La₃Ni₂N₆ (I4/mmm, #139), P = 1.5 GPa
functional: PBEsol+DMFT
calculated band gap: 0.0 eV

Cu₂SnP₂ (P-3m1, #164)
functional: hybrid DFT (HSE06)
calculated band gap: 0.0 eV